Simulation summary

According to DFT (PBEsol), the (0 1 0) surface plane of Sc3AlN4 (Pmmn, orthorhombic) (film 11.1 angstroms in thickness) has a conduction band minimum below the vacuum level of 3.46 eV.

At the DFT (PBEsol) level, the (100) surface of LaPdBi2 (P4/nmm) (9.3 Å film) shows an E_vac − E_F of 3.67 eV.

At the DFT (LDA) level, the point defect Hg(Ga) (site 1 of 3) in Ga7Te10 (R32, rhombohedral) (substitution level 1/14) (remark: doubtful: it includes the strain energy of another functional's geometry) shows a substitution energy E_sub of 0.84 eV.

According to DFT (r2SCAN), the (11-20) surface of NaAg2TlSe2 (P-3m1) (4.5 Å film) has a calculated minimum direct band gap of 1.576 eV.

According to optB88-vdW, AgSn4Sb5 (I4/mmm) has a density of states N(E) averaged over approximately E_F ± 0.4 eV of 0.517 states/eV per atom.

According to BLYP, the point defect H(i)⁰ in BaIrSbO6 (P312, trigonal) (simulation box of 27 atoms) has a net spin magnetization integrated over the cell of 5 μB and a highest spin magnetic moment among all atomic sites of 0.978 μB.

At the optB88-vdW level, a 2D sheet of BiSbSTe2 (Cm, monoclinic) (N = 2 layers) (remark: doubtful) shows a valence band maximum below the vacuum level of 4.67 eV.

According to hybrid DFT (HSE06), the (0 0 1) surface plane of Hf3CoGa3 (C2/m, monoclinic) (film 12.4 angstroms in thickness) has an E_vac − E_F of 4.15 eV.

At the vdW-DF-C09 level, the point defect Cd(Cu) in PdCuF6 (R-3, rhombohedral) (substitution level 1/4) (remark: doubtful: it includes the strain energy of another functional's geometry) shows a substitution energy E_sub of -2.22 eV.

At the r2SCAN+D3(BJ) level, the point defect v(Te)⁰ (site 8 of 8) in Ti2Pd3Te8Se2 (P3m1, trigonal) (simulation box of 45 atoms) shows a mean outward displacement of first-shell atoms from the defect site of 0.374 Å and a greatest distance moved by any host atom of 0.406 Å.

According to optB88-vdW, MgGaAlSe3Te (P1, triclinic) has a calculated widest band gap in the vicinity of the Fermi level of 1.812 eV and a calculated E_LUMO − E_HOMO of 1.812 eV.

At the HSE03 level, the point defect Br(Se) (3-fold site) in Sb3Se4 (R-3m, rhombohedral) (substitution level 1/16) shows a density of states N(E) averaged over approximately E_F ± 0.4 eV of 0.385 states/eV per atom.

According to PET-OMat-S (machine-learned potential), the (1 0 0) surface plane of Cu4As (I4/m, tetragonal) (film 8.7 angstroms in thickness) has a surface energy of 1.07 J/m².

According to vdW-DF-C09, the (100) surface of RbLiSe (P4/nmm) (6.8 Å film) has a valence band maximum below the vacuum level of 3.79 eV.

According to DFT (PBEsol), Ge substituting for Al in Ta2AlC MAX phase (P63/mmc) (1 in 8) has a unit-cell parameter a of 3.079 Å, a length of lattice vector c of 13.76 Å, an average bond length at the dopant site (12 nearest neighbors) of 2.945 Å and a volume change per atom of -0.235 %.

According to DFT (PBEsol), Co3GaAl2 (P4/mmm) has a bulk modulus of 197 GPa.

According to BEEF-vdW, La2Cu2AsP (C2/m, monoclinic) (remark: doubtful: it includes the strain energy of another functional's geometry) has a formation enthalpy of -0.95 eV atom⁻¹.

According to r2SCAN+rVV10, the point defect Au(Ru) in La3Ru (Pnma, orthorhombic) (substitution level 1/8) has a substitution energy E_sub of -0.86 eV.

According to hybrid DFT (HSE06), a (100) film of Sr2NiO3Cl (about 8 Å thick, with V for the outermost Ni) has a magnetic moment per atom of 0.21 μB/atom.

According to DFT (PBEsol), Si3Ge2Sn (I-4m2, tetragonal) (remark: doubtful: the gap is so narrow that the bands may be crossed or inverted) has a calculated band gap E_g of 0.10 eV.

According to DFT (PBEsol), the point defect v(Ge)⁰ (10-fold site) in ZrNi3Ge2Si2 (Pm, monoclinic) (simulation box of 32 atoms) has a mean outward displacement of first-shell atoms from the defect site of -0.032 Å and a greatest distance moved by any host atom of 0.853 Å.

At the DFT (LDA) level, the (1 0 0) surface plane of NpAsS (P4/nmm, tetragonal) (film 5.7 angstroms in thickness) shows an E_vac − E_F of 4.12 eV.

At the HSE12s level, the point defect v(Se)⁰ (6-fold site) in Zr5P2Se4 (C2/m, monoclinic) (simulation box of 33 atoms) shows a density of states N(E) averaged over approximately E_F ± 0.4 eV of 0.382 states/eV per atom.

At the DFT (LDA) level, the (110) surface of LiGaSi (F-43m) (16.4 Å film) (remark: doubtful) shows an E_vac − E_F of 4.27 eV.